Computed values

optB88-vdW predicts that the P_Te defect (site 2 of 3) in monoclinic tantalum(IV) telluride (C2/m) (substituted fraction x = 1/18) (remark: doubtful: the cells may differ in a second way, such as a distortion that only some of them made, so their differences needn't come from the stated change) has an electronic DOS in a window of about ±0.4 eV centered on the Fermi energy of 0.397 states/eV per atom.
DFT (PBEsol) predicts that NiPdPt2Sn2 (Pm) has an electronic DOS in a window of about ±0.4 eV centered on the Fermi energy of 0.404 states/eV per atom.
PET-MAD-S 1.6 (machine-learned potential) predicts that HfZr2Tl6Ga3 (Fmmm) has a VRH shear modulus G of 35.41 GPa, a VRH-averaged elastic modulus E of 91.61 GPa, an ω_max(Γ) of the simulation cell of 179.8 cm^-1, an E_mix (ref. ZrTl2Ga and HfTl2Ga, both I4/mmm) of 0.383 meV atom⁻¹, a VRH Poisson's ratio of 0.294 and a longitudinal wave velocity of the polycrystalline aggregate of 3.251 km/s.
DFT-LDA predicts that Sc4InN3 (P63/mmc) has an electronic DOS in a window of about ±0.4 eV centered on the Fermi energy of 0.274 states/eV per atom.
r2SCAN meta-GGA predicts that the Pd_Ru defect in elemental ruthenium (Fm-3m) (substituted fraction x = 1/27) has an electronic DOS in a window of about ±0.4 eV centered on the Fermi energy of 1.006 states/eV per atom.
MS0 gives Te substituting for As in In3AlP3As (Pmm2) (1 in 4) a calculated maximum gap around the Fermi energy of 1.063 eV and a calculated energy of the lowest unoccupied state relative to the highest occupied state of 0.000 eV.
DFT (PBEsol) predicts that HgZnS2 (I-42d) has a mean atomic volume of 22.1 Å³/atom.
DFT (PBEsol) predicts that the neutral V_O defect (site 3 of 4) in BaPbZr2O6 (Cm) (vs. pure elements, 30 atoms/cell) has a ΔEf of 4.96 eV.
PBEsol+DMFT predicts that Co2PdNi (I-4m2) has a largest lasting magnetic moment of any d shell in the paramagnetic regime of 1.604 Bohr magnetons and an instantaneous d-shell moment (maximum over sites) of 1.878 Bohr magnetons.
DFT (PBEsol) predicts that the (110) surface of Sr3Ca4Zn (P4/mmm) (5.5 Å film) has an electronic DOS in a window of about ±0.2 eV centered on the Fermi energy of 1.203 states/eV per atom.
SCAN+rVV10 gives the (100) Ca2AsH surface (P4/nmm) (8.7 Å thick film) a calculated smallest direct gap of 1.770 eV.
PET-OMAD-S (machine-learned potential) gives the (010) surface of Zr2TiN2 (C2/m) (4.6 Å film) a surface energy σ of 1.61 J/m^2.
DFT (PBEsol) predicts that MnAu3 (Fmmm) has a lattice parameter a of 5.704 Å, a unit cell dimension b of 5.721 Å and a lattice parameter c of 16.09 Å.
r2SCAN meta-GGA gives a (100) surface slab of Rh3Sn4 (thickness ≈ 12 Å, Cu substituted for the outermost Rh) an E_vac − EF of 4.39 eV.
DFT (PBEsol) gives the (101) silver tetraiodocadmate surface (I-42m) (11.3 Å thick film) a surface energy σ of 0.11 J/m^2.
DFT (PBEsol) predicts that a (110) surface slab of Pt4Pd5Zn4 (~14 Å thick, indexed on the ordered crystal's axes) has an E_vac − EF of 5.06 eV.
PBEsol+DMFT gives VPd5 (Cmmm) a largest lasting magnetic moment of any d shell in the paramagnetic regime of 1.127 Bohr magnetons, an instantaneous d-shell moment (maximum over sites) of 2.176 Bohr magnetons and a m*/m_band of 1.698.
vdW-DF2 predicts that the (010) Ag2GeS2Te surface (Imm2) (5.9 Å thick film) has an E_vac − E_CBM of 5.02 eV.
HSE06+D3(BJ) predicts that the neutral Sn_Pt defect in Sn3Pt2S10 (P-3m1) (vs. pure elements, 45 atoms/cell) (remark: doubtful: it includes the strain energy of another functional's geometry) has a ΔEf of -0.59 eV.
MACE-MPA-0+D3(BJ) (machine-learned potential) gives Mg2GeSiO6 (Cc) a mean atomic volume of 10.7 Å³/atom.
r2SCAN meta-GGA gives the S_I defect in a sheet of Au2BrI (substituted fraction x = 1/9) (remark: doubtful) an E_vac − E_CBM of 4.98 eV.
r2SCAN meta-GGA predicts that Ni3GeSe4 (I-42m) has a mean atomic volume of 19.7 Å³/atom.
rVV10 gives an ultrathin sheet of MgS2C2O6F6 (R-3) (2-layer stack) an electron effective mass m* of 0.70 m0.
HSE12 predicts that the (100) surface of Ba2HgAsBi (Cmc21) (9.5 Å film) has a calculated band gap of 0.79 eV.
r2SCAN meta-GGA predicts that HgSb2SeSCl2 (Cm) has a formation energy of -0.50 eV per atom.
DD-r2SCANH gives ZrTiFe2Ir2Al2 (P-4m2) a calculated maximum gap around the Fermi energy of 0.816 eV and a calculated energy of the lowest unoccupied state relative to the highest occupied state of 0.816 eV.
HSE06 hybrid DFT predicts that the neutral V_Al defect in KAlSiO4 (I-4) (vs. pure elements, 28 atoms/cell) (remark: doubtful: it includes the strain energy of another functional's geometry) has a ΔEf of 14.47 eV.
r2SCAN+D3(BJ)-ATM predicts that Cd4SnSe5 (C2/m) has an electronic DOS in a window of about ±0.4 eV centered on the Fermi energy of 0.096 states/eV per atom.
HSE06 hybrid DFT gives the (100) La3AlO surface (Cmcm) (3.8 Å thick film) an E_vac − EF of 2.24 eV.
optB88-vdW gives AgSnSb (F-43m) a calculated band gap of 0.00 eV.
DFT (PBEsol) predicts that the Nb_Si defect in trichromium silicide (Pm-3n) (substituted fraction x = 1/8) has an electronic DOS in a window of about ±0.4 eV centered on the Fermi energy of 0.746 states/eV per atom.
OFR2 predicts that the Mn_Mo defect in Ta3Mo2 (I4/mmm) (substituted fraction x = 1/10) (remark: doubtful: it includes the strain energy of another functional's geometry) has a substitution energy of 0.06 eV.